First-principles data

MoS$_{5}$Te$_{3}$W$_{3}$ in P1, P-for-S substitution ($\mathrm{P_{S}}$) (site 4 of 5), on 1 of 10 sublattice sites by rVV10 (remark: doubtful: it relaxed to a cell whose proportions differ from the given one's by over 8%) => energy of substitution 1.5 eV
Al$_{3}$As$_{2}$InSb$_{2}$(11$\bar{2}$0) surface in P3m1, 10.6 Å slab by GGA-PBEsol => VBM depth below vacuum 4.8 eV